* gaseous GeH2(thf), name: dihydrido(tetrahydrofuran)germanium: G0W0@ωB97X-D3(BJ)//ωB97X-D3(BJ) electron binding energy of occupied level 7, numbered downward from the highest with degenerate levels taken together 14.9 eV, electron binding energy of occupied level 8, numbered downward from the highest with degenerate levels taken together 15.4 eV, electron binding energy of occupied level 9, numbered downward from the highest with degenerate levels taken together 15.8 eV, electron binding energy of occupied level 10, numbered downward from the highest with degenerate levels taken together 16.4 eV, electron binding energy of occupied level 11, numbered downward from the highest with degenerate levels taken together 17.8 eV, electron binding energy of occupied level 12, numbered downward from the highest with degenerate levels taken together 18.2 eV
* gaseous Si(tBu)F2, name: (tert-butyl)difluorosilicon: G0W0@ωB97X-D3(BJ)//ωB97X-D3(BJ) (remark: not checked against measurements) electron binding energy of occupied level 7, numbered downward from the highest with degenerate levels taken together 14.1 eV, electron binding energy of occupied level 8, numbered downward from the highest with degenerate levels taken together 15.2 eV, electron binding energy of occupied level 9, numbered downward from the highest with degenerate levels taken together 15.4 eV, electron binding energy of occupied level 10, numbered downward from the highest with degenerate levels taken together 15.7 eV, electron binding energy of occupied level 11, numbered downward from the highest with degenerate levels taken together 15.9 eV, electron binding energy of occupied level 12, numbered downward from the highest with degenerate levels taken together 16.1 eV
* gaseous SiBrI2, name: bromodiiodosilyl radical: G0W0@ωB97X-D3(BJ)//ωB97X-D3(BJ) (remark: not checked against measurements) electron binding energy of occupied level 7, numbered downward from the highest with degenerate levels taken together 11.1 eV, electron binding energy of occupied level 8, numbered downward from the highest with degenerate levels taken together 11.8 eV, electron binding energy of occupied level 9, numbered downward from the highest with degenerate levels taken together 12.2 eV, electron binding energy of occupied level 10, numbered downward from the highest with degenerate levels taken together 12.7 eV, electron binding energy of occupied level 11, numbered downward from the highest with degenerate levels taken together 12.8 eV, electron binding energy of occupied level 12, numbered downward from the highest with degenerate levels taken together 13.1 eV
* gaseous Rh(Me-amd)(cod), name: (1,5-cyclooctadiene)(N,N'-dimethylacetamidinato)rhodium: G0W0@ωB97X-D3(BJ)//ωB97X-D3(BJ) (remark: not checked against measurements) electron binding energy of occupied level 7, numbered downward from the highest with degenerate levels taken together 10.4 eV, electron binding energy of occupied level 8, numbered downward from the highest with degenerate levels taken together 10.9 eV, electron binding energy of occupied level 9, numbered downward from the highest with degenerate levels taken together 11.2 eV, electron binding energy of occupied level 10, numbered downward from the highest with degenerate levels taken together 11.6 eV, electron binding energy of occupied level 11, numbered downward from the highest with degenerate levels taken together 12.2 eV, electron binding energy of occupied level 12, numbered downward from the highest with degenerate levels taken together 12.3 eV
* gaseous IrOF3, name: trifluorooxoiridium: G0W0@ωB97X-D3(BJ)//ωB97X-D3(BJ) (remark: not checked against measurements) electron binding energy of occupied level 7, numbered downward from the highest with degenerate levels taken together 17.0 eV, electron binding energy of occupied level 8, numbered downward from the highest with degenerate levels taken together 17.9 eV, electron binding energy of occupied level 9, numbered downward from the highest with degenerate levels taken together 18.7 eV, electron binding energy of occupied level 10, numbered downward from the highest with degenerate levels taken together 19.1 eV, electron binding energy of occupied level 11, numbered downward from the highest with degenerate levels taken together 32.5 eV, electron binding energy of occupied level 12, numbered downward from the highest with degenerate levels taken together 36.5 eV
* gaseous WO2(OH), name: hydroxodioxotungsten: G0W0@ωB97X-D3(BJ)//ωB97X-D3(BJ) (remark: not checked against measurements) electron binding energy of occupied level 7, numbered downward from the highest with degenerate levels taken together 14.2 eV, electron binding energy of occupied level 8, numbered downward from the highest with degenerate levels taken together 14.9 eV, electron binding energy of occupied level 9, numbered downward from the highest with degenerate levels taken together 18.8 eV, electron binding energy of occupied level 10, numbered downward from the highest with degenerate levels taken together 28.2 eV, electron binding energy of occupied level 11, numbered downward from the highest with degenerate levels taken together 28.6 eV, electron binding energy of occupied level 12, numbered downward from the highest with degenerate levels taken together 32.0 eV
* gaseous TaF5, name: tantalum pentafluoride: G0W0@ωB97X-D3(BJ)//ωB97X-D3(BJ) (remark: not checked against measurements) electron binding energy of occupied level 7, numbered downward from the highest with degenerate levels taken together 37.0 eV, electron binding energy of occupied level 8, numbered downward from the highest with degenerate levels taken together 37.7 eV
* gaseous SeI3, name: selenium triiodide: G0W0@ωB97X-D3(BJ)//ωB97X-D3(BJ) (remark: not checked against measurements) electron binding energy of occupied level 7, numbered downward from the highest with degenerate levels taken together 10.3 eV, electron binding energy of occupied level 8, numbered downward from the highest with degenerate levels taken together 10.7 eV, electron binding energy of occupied level 9, numbered downward from the highest with degenerate levels taken together 11.9 eV, electron binding energy of occupied level 10, numbered downward from the highest with degenerate levels taken together 12.5 eV, electron binding energy of occupied level 11, numbered downward from the highest with degenerate levels taken together 13.2 eV, electron binding energy of occupied level 12, numbered downward from the highest with degenerate levels taken together 13.4 eV
* gaseous AuMe(PH3), name: methyl(phosphine)gold: G0W0@ωB97X-D3(BJ)//ωB97X-D3(BJ) (remark: not checked against measurements) electron binding energy of occupied level 7, numbered downward from the highest with degenerate levels taken together 15.1 eV, electron binding energy of occupied level 8, numbered downward from the highest with degenerate levels taken together 20.8 eV, electron binding energy of occupied level 9, numbered downward from the highest with degenerate levels taken together 22.3 eV
* gaseous LaH(tBu)2, name: bis(tert-butyl)hydridolanthanum: G0W0@ωB97X-D3(BJ)//ωB97X-D3(BJ) (remark: not checked against measurements) electron binding energy of occupied level 7, numbered downward from the highest with degenerate levels taken together 13.8 eV, electron binding energy of occupied level 8, numbered downward from the highest with degenerate levels taken together 14.9 eV, electron binding energy of occupied level 9, numbered downward from the highest with degenerate levels taken together 15.2 eV, electron binding energy of occupied level 10, numbered downward from the highest with degenerate levels taken together 17.6 eV, electron binding energy of occupied level 11, numbered downward from the highest with degenerate levels taken together 22.2 eV, electron binding energy of occupied level 12, numbered downward from the highest with degenerate levels taken together 24.0 eV
* gaseous c-C4H7F, name: fluorocyclobutane: G0W0@ωB97X-D3(BJ)//ωB97X-D3(BJ) electron binding energy of occupied level 7, numbered downward from the highest with degenerate levels taken together 15.8 eV, electron binding energy of occupied level 8, numbered downward from the highest with degenerate levels taken together 17.2 eV, electron binding energy of occupied level 9, numbered downward from the highest with degenerate levels taken together 17.7 eV, electron binding energy of occupied level 10, numbered downward from the highest with degenerate levels taken together 19.3 eV
* gaseous Bi(NH2)2, name: diamidobismuth: G0W0@ωB97X-D3(BJ)//ωB97X-D3(BJ) (remark: not checked against measurements) electron binding energy of occupied level 7, numbered downward from the highest with degenerate levels taken together 11.7 eV, electron binding energy of occupied level 8, numbered downward from the highest with degenerate levels taken together 12.3 eV, electron binding energy of occupied level 9, numbered downward from the highest with degenerate levels taken together 15.7 eV, electron binding energy of occupied level 10, numbered downward from the highest with degenerate levels taken together 16.0 eV, electron binding energy of occupied level 11, numbered downward from the highest with degenerate levels taken together 17.8 eV, electron binding energy of occupied level 12, numbered downward from the highest with degenerate levels taken together 18.5 eV
* gaseous CH2F, name: fluoromethyl radical: G0W0@ωB97X-D3(BJ)//ωB97X-D3(BJ) (remark: not checked against measurements) electron binding energy of occupied level 7, numbered downward from the highest with degenerate levels taken together 18.2 eV, electron binding energy of occupied level 8, numbered downward from the highest with degenerate levels taken together 22.4 eV, electron binding energy of occupied level 9, numbered downward from the highest with degenerate levels taken together 23.5 eV, electron binding energy of occupied level 10, numbered downward from the highest with degenerate levels taken together 38.6 eV
* gaseous MoCp(OMe)2, name: (cyclopentadienyl)dimethoxomolybdenum: G0W0@ωB97X-D3(BJ)//ωB97X-D3(BJ) (remark: not checked against measurements) electron binding energy of occupied level 7, numbered downward from the highest with degenerate levels taken together 10.4 eV, electron binding energy of occupied level 8, numbered downward from the highest with degenerate levels taken together 10.6 eV, electron binding energy of occupied level 9, numbered downward from the highest with degenerate levels taken together 11.0 eV, electron binding energy of occupied level 10, numbered downward from the highest with degenerate levels taken together 11.2 eV, electron binding energy of occupied level 11, numbered downward from the highest with degenerate levels taken together 13.3 eV, electron binding energy of occupied level 12, numbered downward from the highest with degenerate levels taken together 13.4 eV
* gaseous P(NEtMe)2(OH), name: bis(ethylmethylamino)(hydroxy)phosphine: G0W0@ωB97X-D3(BJ)//ωB97X-D3(BJ) electron binding energy of occupied level 7, numbered downward from the highest with degenerate levels taken together 13.2 eV, electron binding energy of occupied level 8, numbered downward from the highest with degenerate levels taken together 13.8 eV, electron binding energy of occupied level 9, numbered downward from the highest with degenerate levels taken together 14.2 eV, electron binding energy of occupied level 10, numbered downward from the highest with degenerate levels taken together 14.5 eV, electron binding energy of occupied level 11, numbered downward from the highest with degenerate levels taken together 14.9 eV, electron binding energy of occupied level 12, numbered downward from the highest with degenerate levels taken together 15.2 eV
* gaseous HfF2(NMe2), name: (dimethylamido)difluorohafnium: G0W0@ωB97X-D3(BJ)//ωB97X-D3(BJ) (remark: not checked against measurements) electron binding energy of occupied level 7, numbered downward from the highest with degenerate levels taken together 14.7 eV, electron binding energy of occupied level 8, numbered downward from the highest with degenerate levels taken together 15.5 eV, electron binding energy of occupied level 9, numbered downward from the highest with degenerate levels taken together 15.7 eV, electron binding energy of occupied level 10, numbered downward from the highest with degenerate levels taken together 16.0 eV, electron binding energy of occupied level 11, numbered downward from the highest with degenerate levels taken together 16.4 eV, electron binding energy of occupied level 12, numbered downward from the highest with degenerate levels taken together 20.5 eV
* gaseous RuH(hfac)(CO)2, name: dicarbonyl(hexafluoroacetylacetonato)hydridoruthenium: G0W0@ωB97X-D3(BJ)//ωB97X-D3(BJ) (remark: not checked against measurements) electron binding energy of occupied level 7, numbered downward from the highest with degenerate levels taken together 14.4 eV, electron binding energy of occupied level 8, numbered downward from the highest with degenerate levels taken together 14.9 eV, electron binding energy of occupied level 9, numbered downward from the highest with degenerate levels taken together 15.0 eV, electron binding energy of occupied level 10, numbered downward from the highest with degenerate levels taken together 15.5 eV, electron binding energy of occupied level 11, numbered downward from the highest with degenerate levels taken together 15.6 eV, electron binding energy of occupied level 12, numbered downward from the highest with degenerate levels taken together 15.8 eV
* gaseous NClBr2, name: dibromochloroamine: G0W0@ωB97X-D3(BJ)//ωB97X-D3(BJ) electron binding energy of occupied level 7, numbered downward from the highest with degenerate levels taken together 14.9 eV, electron binding energy of occupied level 8, numbered downward from the highest with degenerate levels taken together 16.0 eV, electron binding energy of occupied level 9, numbered downward from the highest with degenerate levels taken together 16.3 eV
* gaseous HfI4, name: hafnium tetraiodide: G0W0@ωB97X-D3(BJ)//ωB97X-D3(BJ) (remark: not checked against measurements) electron binding energy of occupied level 7, numbered downward from the highest with degenerate levels taken together 21.3 eV
* gaseous ZrCl3(NH2), name: amidotrichlorozirconium: G0W0@ωB97X-D3(BJ)//ωB97X-D3(BJ) (remark: not checked against measurements) electron binding energy of occupied level 7, numbered downward from the highest with degenerate levels taken together 13.4 eV, electron binding energy of occupied level 8, numbered downward from the highest with degenerate levels taken together 14.2 eV, electron binding energy of occupied level 9, numbered downward from the highest with degenerate levels taken together 17.2 eV, electron binding energy of occupied level 10, numbered downward from the highest with degenerate levels taken together 24.5 eV, electron binding energy of occupied level 11, numbered downward from the highest with degenerate levels taken together 26.7 eV, electron binding energy of occupied level 12, numbered downward from the highest with degenerate levels taken together 38.5 eV
* gaseous GeMe3(NEtMe), name: (ethylmethylamino)trimethylgermane: G0W0@ωB97X-D3(BJ)//ωB97X-D3(BJ) electron binding energy of occupied level 7, numbered downward from the highest with degenerate levels taken together 14.0 eV, electron binding energy of occupied level 8, numbered downward from the highest with degenerate levels taken together 14.3 eV, electron binding energy of occupied level 9, numbered downward from the highest with degenerate levels taken together 14.7 eV, electron binding energy of occupied level 10, numbered downward from the highest with degenerate levels taken together 15.3 eV, electron binding energy of occupied level 11, numbered downward from the highest with degenerate levels taken together 15.5 eV, electron binding energy of occupied level 12, numbered downward from the highest with degenerate levels taken together 16.7 eV
* gaseous OsOCl2, name: dichlorooxoosmium: G0W0@ωB97X-D3(BJ)//ωB97X-D3(BJ) (remark: not checked against measurements) electron binding energy of occupied level 7, numbered downward from the highest with degenerate levels taken together 14.7 eV, electron binding energy of occupied level 8, numbered downward from the highest with degenerate levels taken together 15.5 eV, electron binding energy of occupied level 9, numbered downward from the highest with degenerate levels taken together 16.2 eV, electron binding energy of occupied level 10, numbered downward from the highest with degenerate levels taken together 16.4 eV, electron binding energy of occupied level 11, numbered downward from the highest with degenerate levels taken together 25.5 eV, electron binding energy of occupied level 12, numbered downward from the highest with degenerate levels taken together 30.8 eV
* gaseous VHEt3, name: triethylhydridovanadium: G0W0@ωB97X-D3(BJ)//ωB97X-D3(BJ) (remark: not checked against measurements) electron binding energy of occupied level 7, numbered downward from the highest with degenerate levels taken together 10.4 eV, electron binding energy of occupied level 8, numbered downward from the highest with degenerate levels taken together 10.4 eV, electron binding energy of occupied level 9, numbered downward from the highest with degenerate levels taken together 12.6 eV, electron binding energy of occupied level 10, numbered downward from the highest with degenerate levels taken together 12.9 eV, electron binding energy of occupied level 11, numbered downward from the highest with degenerate levels taken together 13.2 eV, electron binding energy of occupied level 12, numbered downward from the highest with degenerate levels taken together 14.4 eV
* gaseous PCl2(NEt2), name: dichloro(diethylamino)phosphine: G0W0@ωB97X-D3(BJ)//ωB97X-D3(BJ) electron binding energy of occupied level 7, numbered downward from the highest with degenerate levels taken together 13.0 eV, electron binding energy of occupied level 8, numbered downward from the highest with degenerate levels taken together 13.0 eV, electron binding energy of occupied level 9, numbered downward from the highest with degenerate levels taken together 13.6 eV, electron binding energy of occupied level 10, numbered downward from the highest with degenerate levels taken together 14.1 eV, electron binding energy of occupied level 11, numbered downward from the highest with degenerate levels taken together 14.1 eV, electron binding energy of occupied level 12, numbered downward from the highest with degenerate levels taken together 15.1 eV
* gaseous MoF5Cl, name: chloropentafluoromolybdenum: G0W0@ωB97X-D3(BJ)//ωB97X-D3(BJ) (remark: not checked against measurements) electron binding energy of occupied level 7, numbered downward from the highest with degenerate levels taken together 18.1 eV, electron binding energy of occupied level 8, numbered downward from the highest with degenerate levels taken together 18.5 eV, electron binding energy of occupied level 9, numbered downward from the highest with degenerate levels taken together 18.8 eV, electron binding energy of occupied level 10, numbered downward from the highest with degenerate levels taken together 19.4 eV, electron binding energy of occupied level 11, numbered downward from the highest with degenerate levels taken together 26.2 eV, electron binding energy of occupied level 12, numbered downward from the highest with degenerate levels taken together 36.8 eV
* gaseous MoF6, name: molybdenum hexafluoride: G0W0@ωB97X-D3(BJ)//ωB97X-D3(BJ) (remark: not checked against measurements) electron binding energy of occupied level 7, numbered downward from the highest with degenerate levels taken together 37.0 eV, electron binding energy of occupied level 8, numbered downward from the highest with degenerate levels taken together 38.0 eV
* gaseous CFClI2, name: chlorofluorodiiodomethane: G0W0@ωB97X-D3(BJ)//ωB97X-D3(BJ) electron binding energy of occupied level 7, numbered downward from the highest with degenerate levels taken together 13.8 eV, electron binding energy of occupied level 8, numbered downward from the highest with degenerate levels taken together 13.8 eV, electron binding energy of occupied level 9, numbered downward from the highest with degenerate levels taken together 17.2 eV, electron binding energy of occupied level 10, numbered downward from the highest with degenerate levels taken together 17.4 eV, electron binding energy of occupied level 11, numbered downward from the highest with degenerate levels taken together 17.8 eV
* gaseous Cu(NH2)2, name: diamidocopper: G0W0@ωB97X-D3(BJ)//ωB97X-D3(BJ) (remark: not checked against measurements) electron binding energy of occupied level 7, numbered downward from the highest with degenerate levels taken together 10.8 eV, electron binding energy of occupied level 8, numbered downward from the highest with degenerate levels taken together 11.1 eV, electron binding energy of occupied level 9, numbered downward from the highest with degenerate levels taken together 11.3 eV, electron binding energy of occupied level 10, numbered downward from the highest with degenerate levels taken together 11.6 eV, electron binding energy of occupied level 11, numbered downward from the highest with degenerate levels taken together 12.5 eV, electron binding energy of occupied level 12, numbered downward from the highest with degenerate levels taken together 12.6 eV
* gaseous GeBr3I, name: tribromoiodogermane: G0W0@ωB97X-D3(BJ)//ωB97X-D3(BJ) electron binding energy of occupied level 7, numbered downward from the highest with degenerate levels taken together 17.6 eV
* gaseous GeH(NH2)3, name: triaminogermane: G0W0@ωB97X-D3(BJ)//ωB97X-D3(BJ) electron binding energy of occupied level 7, numbered downward from the highest with degenerate levels taken together 16.2 eV, electron binding energy of occupied level 8, numbered downward from the highest with degenerate levels taken together 16.6 eV, electron binding energy of occupied level 9, numbered downward from the highest with degenerate levels taken together 18.1 eV